First-principles data

| crystal | symmetry | functional | calculated onset–gap separation (E_onset − E_gap) [eV] | energy at which direct absorption first reaches 10 per micrometre [eV] | α_dir(589 nm) [per μm] | maximum theoretical PV efficiency for a 0.5-micrometer-thick absorber (direct absorption only) [%] |
|---|---|---|---|---|---|---|
| AgGdRaTe3 | Cmcm | r2SCAN+rVV10 shifted to the HSE06 gap | 0.37 | 2.70 | 2.1 | 18.9 |
| WMnLaSrO6 | I-4 | r2SCAN+U shifted to the HSE06 gap | 0.67 | 3.87 | 1.2 | 17.1 |
| Re2O4Cl5 | P1 | r2SCAN+rVV10 shifted to the HSE06 gap | 0.60 | 3.70 | 0.00 | 3.6 |
| Np2MgBa3O9 | P-3m1 | r2SCAN shifted to the HSE06 gap | 0.04 | 3.28 | 0.00 | 8.7 |
| Pu2YK3S6 | C2/m | r2SCAN+rVV10 shifted to the HSE06 gap | 0.05 | 3.42 | 0.00 | 8.0 |
| PuFrO4 | P4/mmm | r2SCAN shifted to the HSE06 gap | 0.42 | 2.77 | 0.00 | 8.7 |
| NpY2O6 | Immm | r2SCAN shifted to the HSE06 gap | 0.26 | 2.61 | 0.00 | 9.6 |
| V2Sr3S8 | R-3m | r2SCAN shifted to the HSE06 gap | 0.26 | 2.22 | 2.4 | 17.6 |